Computed values

Formula	System	Method	Remark	Effective formation energy (against the bulk, stoichiometric crystal at 300 °C) [eV]
adatom of molybdenum on the C11b MoSi$_2$(001) surface with silicon as the topmost layer	ideal bulk truncation, energetically most favorable termination	RPBE	not checked against measurements; its lowest form is Mo on Si's site plus Si adatom; this ideal face wouldn't be stable in equilibrium; may not be converged with the cell's size	2.00
the Si adatom on Si-terminated C11b WSi2(112)	top atoms shifted to the lowest form found in the cut's own cell	DFT (PBEsol)	not checked against measurements; this form of the face wouldn't be stable in equilibrium; may not be converged with the cell's size	0.10